With r2SCAN meta-GGA, we obtain for Ca4TeSF4 [Cmmm] a distance from Ca to its farthest first-shell neighbor of 2.329 angstrom.